{"formula": "Sc5O7", "sg": "#12", "xc": "DFT-r2SCAN", "CIELAB lightness L*": 30, "a* (CIELAB colour)": 6, "b*": -8, "chroma C*": 10}
{"formula": "Y3Pd2Ge3", "sg": "#63", "xc": "DFT-r2SCAN", "ρλ product along the least favorable axis [×10⁻¹⁶ Ω m²]": 73.1}
{"formula": "Er3NiGaS7", "sg": "#173", "xc": "DFT-r2SCAN", "mean Bader basin volume V_Bader of Er [Å3]": 14.8, "mean Bader basin volume V_Bader of Ni [Å3]": 10.3, "mean Bader basin volume V_Bader of Ga [Å3]": 11.3, "mean Bader basin volume V_Bader of S [Å3]": 24.7}
{"formula": "Ca2Ni2In", "sg": "#15", "xc": "DFT-r2SCAN", "real part ε1 of the complex permittivity for 633 nm light": -7.3, "imaginary permittivity ε″ at 633 nm": 16}